First-principles data

Task: estimate the HSE06 on r2SCAN+rVV10 geometries result for wurtzite Al0.67Sc0.33N containing 16.7 at.% gallium relative to total cations (biaxially strained (+2%) (0001) film, single Al24Sc16Ga8N48 SQS, coherent polarization reversal through the layered hexagonal phase).
Answer: calculated band gap (at the transition state) 2.72 eV

Q: What does HSE06 on r2SCAN+rVV10 geometries give for Y-substituted polar orthorhombic Hf0.5Zr0.5O2 with Y on 6.25% of cation sites and 1.56% of the O sites vacant to compensate it ((111) film with εxx = εyy = -1% in the film plane, one Hf15Zr15Y2O63 SQS supercell, homogeneous reversal via space group Pbcm, O atoms traversing the cation planes)?
A: The calculated band gap (at the transition state) is 4.90 eV.

Q: What does HSE06 on r2SCAN+rVV10 geometries give for wurtzite GaN ((0001) film at +3% biaxial strain) (remark: this method missed its lab check)?
A: The calculated band gap is 2.85 eV.

Q: What does HSE06 on r2SCAN+rVV10 geometries give for polar orthorhombic (Pca21) Hf0.5Zr0.5O2 with La on 3.12% of the cation sites and Ta on 3.12% of the cation sites (stress-free, one quasi-random Hf15Zr15LaTaO64 cell, lowest unconstrained path found for polarization reversal in 32 formula units)?
A: The calculated band gap (at the transition state) is 5.56 eV.

Q: What does HSE06 on r2SCAN+rVV10 geometries give for Mg-substituted polar orthorhombic ZrO2 with Mg on 3.12% of cation sites and 1.56% of the O sites vacant to compensate it ((001) film, biaxial strain ε = -2%, one quasi-random cation arrangement in a Zr31MgO63 cell) (remark: not checked against measurements)?
A: The calculated band gap (counting any defect levels) is 5.18 eV.

Task: estimate the HSE06 on r2SCAN+rVV10 geometries result for RP Ba2HfO4 ((001) film, +2% epitaxial strain, I4/mmm structure) (remark: not checked against measurements; functionals give different space groups).
Answer: calculated band gap 4.91 eV

Task: estimate the HSE06 on r2SCAN+rVV10 geometries result for a 5-layer stack of WS2 in AbA CaC AcA BaB AbA stacking (bottom-up stacking notation, uppercase anions) (remark: not checked against measurements).
Answer: calculated band gap 1.69 eV

Task: estimate the DD-PBE0 on r2SCAN+rVV10 geometries result for rutile-type TiO2 with 1 Ba on the Ti sublattice and 2 F on the O sublattice per 16-formula-unit cell (energetically preferred among sampled configurations, mechanically free, P1 structure) (remark: not checked against measurements; the rutile cell is partly reconstructed; the rutile cell can't hold a distortion that may lower it).
Answer: calculated band gap 3.39 eV

Q: What does HSE06 on r2SCAN+rVV10 geometries give for perovskite SrTiO3 ((111) film clamped to the lattice of BaSnO3, space group Cc) (remark: not checked against measurements)?
A: The calculated band gap is 3.98 eV.

Q: What does HSE06 on r2SCAN+rVV10 geometries give for the P21/c monoclinic phase of Hf0.5Zr0.5O2 with Zn dopants at 3.12% of cation sites and charge-neutralizing O vacancies at 1.56% of sites (polar-phase (001) in-plane lattice, ε∥ = -2%, this phase in its lowest-energy epitaxial orientation, single quasirandom Zr16Hf15ZnO63 supercell) (remark: not checked against measurements)?
A: The calculated band gap (counting any defect levels) is 5.33 eV.

Q: What does HSE06 on r2SCAN+rVV10 geometries give for Pca2_1 HfO2:(Al,Si) with 6.25% Al and 3.12% Si on the cation sublattice and 1.56% charge-compensating V_O on the O sublattice (no applied stress, one quasirandom Hf29Al2SiO63 supercell, single-domain homogeneous reversal by way of the T phase (P4_2/nmc)) (remark: the tetragonal structure is distorted)?
A: The calculated band gap (at the transition state) is 5.27 eV.

Task: estimate the HSE06 on r2SCAN+rVV10 geometries result for tetragonal (P42/nmc) ZrO2 with Nd on 6.25% of the cation sites and compensating vacancies on 1.56% of the O sites (clamped to the polar phase's (111) plane at 0% biaxial strain, in its own lowest orientation, one quasi-random Zr30Nd2O63 cell) (remark: not checked against measurements; the tetragonal cell is distorted, and is tetragonal only on average; 4f levels left out).
Answer: calculated band gap (counting any defect levels) 5.53 eV

Q: What does hybrid DFT (HSE06) give for Pca2_1 ZrO2:(La,Si) with 6.25% La and 3.12% Si on the cation sublattice and 1.56% charge-compensating V_O on the O sublattice (zero stress, one Zr29La2SiO63 special quasirandom structure (SQS)) (remark: not checked against measurements; the polar phase is strongly distorted)?
A: The calculated band gap (counting any defect levels) is 5.24 eV.

Task: estimate the hybrid DFT (HSE06) result for tetragonal P42/nmc ZrO2 with Cr substituting 18.8% of the cation sites and charge-compensating vacancies on 4.69% of the O sites (zero stress, one Zr26Cr6O61 special quasirandom structure (SQS)) (remark: not checked against measurements; the tetragonal cell is distorted, and is tetragonal only on average).
Answer: calculated band gap (counting any defect levels) 3.57 eV

Q: What does HSE06 on r2SCAN+rVV10 geometries give for tetragonal P42/nmc ZrO2 with Ga substituting 6.25% of the cation sites and charge-compensating vacancies on 1.56% of the O sites (polar-phase (111) in-plane lattice, ε∥ = +3%, this phase in its lowest-energy epitaxial orientation, single quasirandom Zr30Ga2O63 supercell) (remark: not checked against measurements; the tetragonal cell is distorted, and is tetragonal only on average)?
A: The calculated band gap (counting any defect levels) is 5.44 eV.

Q: What does HSE06 on r2SCAN+rVV10 geometries give for a parallel bilayer of WSi2N4 in AbBcBbA BcCaCcB stacking (sites lettered from the bottom, anions in capitals) (remark: not checked against measurements)?
A: The calculated band gap is 2.60 eV.

Task: estimate the DFT (r2SCAN) result for magnesium- and zirconium-codoped wurtzite GaN, with 8.33% and 8.33% of cation sites occupied, respectively ((0001) film, biaxial strain ε = -2%, one quasi-random cation arrangement in a Ga40Mg4Zr4N48 cell) (remark: the same calculation in HSE06 missed its lab check).
Answer: calculated band gap (counting any defect levels) 2.33 eV

Task: estimate the HSE06 on r2SCAN+rVV10 geometries result for layered hexagonal AlN alloyed with Gd (8.33% of the cation sublattice), flat layers imposed (-3% biaxial strain relative to the wurtzite phase's (0001) plane, one Al44Gd4N48 SQS cell) (remark: this method missed its lab check; 4f levels left out).
Answer: calculated band gap (counting any defect levels) 3.39 eV

Task: estimate the DFT (LDA) result for Si:ZrO2, tetragonal P42/nmc, 6.25% cation-site substitution with 1.56% O-site vacancies that are not charge-compensated (zero stress, one Zr30Si2O63 special quasirandom structure (SQS)) (remark: not checked against measurements).
Answer: calculated band gap (counting any defect levels) 1.01 eV

Task: estimate the DFT (PBEsol) result for antipolar orthorhombic (Pbca) HfO2 with Al on 6.25% of the cation sites and compensating vacancies on 1.56% of the O sites, with the dopants filling adjacent cation planes in turn, normal to the polar phase's c axis (stress-free, Hf30Al2O63 cell) (remark: not checked against measurements).
Answer: calculated band gap (counting any defect levels) 4.19 eV

Task: estimate the DFT (LDA) result for column-ordered B-substituted AlN (8.33% of cations, whole columns along c) in the layered hexagonal structure with the buckling fixed at zero (no external stress, supercell composition Al44B4N48) (remark: the same calculation in HSE06 missed its lab check).
Answer: calculated band gap (counting any defect levels) 2.92 eV

Q: What does HSE06 on r2SCAN+rVV10 geometries give for Ca-substituted polar orthorhombic Hf0.5Zr0.5O2 with Ca on 3.12% of cation sites and 1.56% of the O sites vacant to compensate it ((111) film, biaxial strain ε = -1%, one quasi-random cation arrangement in a Zr16Hf15CaO63 cell) (remark: not checked against measurements)?
A: The calculated band gap (counting any defect levels) is 5.14 eV.

Task: estimate the r2SCAN+rVV10 result for 1L-InSe on polar 1L α-In2Se3 (1×1 on 1×1 supercell, polar layer strained to match, polarization pointing away from InSe, which sits on the sixfold-coordinated side) (remark: not checked against measurements).
Answer: calculated band gap 0.80 eV

Task: estimate the r2SCAN+rVV10 result for magnesium- and niobium-codoped wurtzite GaN, with 25% and 12.5% of cation sites occupied, respectively (zero stress, one Ga30Mg12Nb6N48 special quasirandom structure (SQS)) (remark: the same calculation in HSE06 missed its lab check).
Answer: calculated band gap (counting any defect levels) 1.56 eV

Q: What does hybrid DFT (HSE06) give for m-phase ZrO2 (space group P21/c) with 12.5% Ce on the cation sublattice in a clustered, adjacent-site configuration (no external stress, supercell composition Zr28Ce4O64) (remark: not checked against measurements)?
A: The calculated band gap (counting any defect levels) is 4.11 eV.

Task: estimate the HSE06 on r2SCAN+rVV10 geometries result for wurtzite Al0.75Sc0.25N containing 8.33 at.% boron relative to total cations ((0001) thin film, -2% epitaxial strain, one Al32Sc12B4N48 SQS supercell, lowest unconstrained path found for ferroelectric switching of 48 f.u.).
Answer: calculated band gap (at the transition state) 4.17 eV

Task: estimate the HSE06 on r2SCAN+rVV10 geometries result for Sr-substituted polar orthorhombic ZrO2 with Sr on 3.12% of cation sites and 1.56% of the O sites vacant to compensate it ((001) film, biaxial strain ε = +1%, one quasi-random cation arrangement in a Zr31SrO63 cell) (remark: not checked against measurements).
Answer: calculated band gap (counting any defect levels) 5.02 eV

Task: estimate the r2SCAN+rVV10 result for the 180-degree domain wall lying in (100) in ferroelectric Pca21 HfO2 (ε_biaxial = +1% in the plane perpendicular to the polar axis, tetragonal pattern preserved, polar layers in register) (remark: not checked against measurements).
Answer: calculated band gap (of a single domain, on the supercell's k-mesh) 4.97 eV, calculated band gap (with the walls, on the supercell's k-mesh) 4.84 eV, valence band edge relative to a single domain's 0.05 eV and conduction band edge relative to a single domain's -0.08 eV

Task: estimate the HSE06 on r2SCAN+rVV10 geometries result for wurtzite GaN containing 16.7 at.% scandium relative to total cations ((0001) film, biaxial strain ε = +3%, one quasi-random cation arrangement in a Ga40Sc8N48 cell) (remark: this method missed its lab check).
Answer: calculated band gap (counting any defect levels) 3.08 eV

Task: estimate the r2SCAN+rVV10 result for tetragonal Hf0.5Zr0.5O2 in P42/nmc with Y at 6.25% and Ti at 3.12% of the cation sites and O vacancies at 1.56% of the O sites for charge neutrality (zero stress, one Zr15Hf14Y2TiO63 special quasirandom structure (SQS)) (remark: not checked against measurements).
Answer: calculated band gap (counting any defect levels) 4.03 eV

Q: What does HSE06 on r2SCAN+rVV10 geometries give for Pca2₁ ZrO2 with 6.25% Te on the cation sites (zero stress, single Zr30Te2O64 SQS, homogeneous polarization switching via Pbcm, O ions crossing the cation planes)?
A: The calculated band gap (at the transition state) is 4.50 eV.

Q: What does DFT (PBEsol) give for Hf0.25Zr0.75O2 in the monoclinic P21/c structure with 6.25% O-site vacancies, uncompensated (zero stress, one Zr24Hf8O60 special quasirandom structure (SQS)) (remark: not checked against measurements)?
A: The calculated band gap (counting any defect levels) is 0.62 eV.